Calculated properties

2H-WS2 (P63/mmc) by r2SCAN+rVV10 -> exfoliation energy 22.8 meV/Å²
spinel manganese chromite(100) by r2SCAN+U -> ionization potential 4.9 eV
BaZn2(AsO4)2 (#14) by r²SCAN -> energy of formation -1.9 eV per atom
Li2SrGeTe4 (I-42m) by HSE -> calculated least direct gap 0.74 eV, calculated band gap with spin-orbit coupling 0.74 eV
TbB (R-3m) by r2SCAN+D4 (remark: 4f moments left out; the magnetic order is undecided) -> largest atomic moment 0.02 μB, magnetisation 0.03 T, size of the spin polarisation at Fermi level 4 %
tantalum vanadium silicide Ta2V3Si3 (#72), (141) facet by r²SCAN -> surface energy 2.6 J/m²
cadmium zinc sulfide Cd4ZnS5 (#160) by r²SCAN -> electronic permittivity by r2SCAN 5.51
Pd15PtBi4 (P4/mmm) by r²SCAN -> net moment 0.0 μB per atom
Zn5TeSe4(11-20) (#160) by r2SCAN+rVV10 -> ionization potential 5.6 eV
intermetallic Sm3Rh8Sn4 (#225) by r²SCAN -> density 10.40 g/cm³, energy above competing phases 34 meV/atom, states at Fermi level 0.48 per eV per atom
scandium sulfide Sc3S4 (#12) by r²SCAN -> volume 20 Å³ per atom
pyrite-type zinc diselenide (#205) by HSE -> calculated band gap 1.7 eV
chalcopyrite AgInS2 (I-42d), gap: HSE06, wavelength: 589, thickness: 500 by an independent-particle absorption spectrum (r2SCAN, shifted to HSE06's gap) -> calculated height of the onset of absorption above the band gap 0.11 eV, refractive index at 589 nm 2.66, birefringence at 589 nm 0.122 [observed: refractive index = 2.5 (chalcopyrite)]
silver aluminum chromium selenide AgAlCr4Se8 (#216) by r²SCAN -> volume 22 Å³ per atom
Sr2VN3 (C2/c), (010) surface by r²SCAN -> surface energy 0.7 J/m²
GdO(NO3) (Aem2) by r²SCAN -> net moment 0.0 μB per atom